First-principles data

With r2SCANh, we obtain for Ba2PrSbO6 [R-3] an electronic permittivity of 3.86, a lowest optical vibration at Γ of 34 cm⁻¹ and a highest vibration at Γ, with the longitudinal shift of 753 cm⁻¹. With r2SCAN meta-GGA, we obtain for Aurivillius-phase BaBi2Nb2O9 a magnetic moment of 0.00 μB/atom. With r2SCAN meta-GGA, we obtain for the (10-14) surface of Fe4Zn [R-3m] a surface energy of 2.12 J/m2. With HSE06 hybrid DFT, we obtain for orthorhombic KTb2CuSe4 [Cmcm] (remark: 4f levels left out) a theoretical band gap of 1.67 eV. Calculations on hexagonal CeRu3B2 [P6/mmm] with r2SCAN meta-GGA yield a bulk modulus of 240 GPa. With r2SCAN meta-GGA, we obtain for a (010)-oriented orthorhombic Sr3CaO4 surface [Cmmm] a surface energy of 0.64 J/m2. With Boltzmann equation in the hybrid HSE06, we obtain for triclinic TaSbO4 [P-1] (temperature: 300) a mean lattice thermal conductivity at 300 K by the Boltzmann equation in HSE06 of 1.44 W/(m K), a lattice thermal conductivity in its worst direction at 300 K by the Boltzmann equation in HSE06 of 1.28 W/(m K), a ratio of the best direction's lattice thermal conductivity to the worst's at 300 K by the Boltzmann equation in HSE06 of 1.24, a mean width of the phonons, as a share of their frequency, at 300 K by the Boltzmann equation in HSE06 of 7.59 % and a share of the lattice thermal conductivity that is tunnelling between modes at 300 K by the Boltzmann equation in HSE06 of 45.39 %. Calculations on orthorhombic CaIn2O4 [Pnma] with r2SCAN meta-GGA yield an electronic permittivity of 4.17, a lowest optical vibration of 63 cm⁻¹, a highest vibration at Γ, with the longitudinal shift of 660 cm⁻¹ and a polar coupling factor 1/ε∞ − 1/ε0 of 0.188.